We ran r2SCAN meta-GGA on an O vacancy with extra H and F, near the a-SiO2/a-InGaZnO4 interface (6.4 Å into the amorphous InGaZnO4 from interface 1) (remark: one site in one model; a nearby site is lower; a lower state of another sort isn't counted; a lower structure may be missing; not checked against measurements) and found that its binding energy (positive if bound) relative to a free H atom and a free F atom (charge +2 before and after) is 8.56 eV, its binding energy (positive if bound) relative to a free H atom and a free F atom (Fermi level at the VBM of amorphous InGaZnO4) is 8.56 eV, its binding energy (positive if bound) relative to a free H atom and a free F atom (Fermi level at mid-gap of amorphous InGaZnO4) is 8.56 eV and its binding energy (positive if bound) relative to a free H atom and a free F atom (Fermi level at the CBM of amorphous InGaZnO4) is 8.56 eV.